Calculations on Ti₃C₂Se (P6₃/mmc) with linear response in r2SCAN yield a total EPC strength of 0.13.